Simulation summary

According to LDA, Ti6CSe2 (C2/m, No. 12) (under biaxial strain of -3.6% in the (001) plane) has a density of states within about 0.2 eV of the Fermi level of 0.658 states/eV per atom.
At the HSE level, SnC9Si2 (P-4m2, No. 115) (remark: doubtful: it includes the strain energy of another functional's geometry) shows a formation energy of 0.8 eV/atom.
At the LDA level, the cesium zinc silicide Cs2ZnSi (Cmcm, No. 63) ((001) biaxial strain, ε_∥ = -3%, ε_⊥ = 0) (remark: doubtful) shows an electron effective mass of 0.58 m_e.
According to LDA, FeIr4In3 intermetallic (P4/mmm, No. 123) (under biaxial strain of -2.4% in the (001) plane) has a volume of 15 Å³/atom.
According to r²SCAN, TaNb2W4Ru (R-3m) has a bulk modulus of 264 GPa.
According to rev-vdW-DF2, the platinum molybdenum telluride PtMoTe4 (C2/m, No. 12) has a volume of 26 Å³/atom.
According to HSE, the indium gallium aluminum arsenide InGa2Al3As6 (P3m1, No. 156) (-1.6% [11-20] uniaxial strain) has a volume of 23 Å³/atom.
According to PET-OMAD-S (machine-learned potential), In4AlP2Sb3 (C2) has a volume of 29 Å³/atom.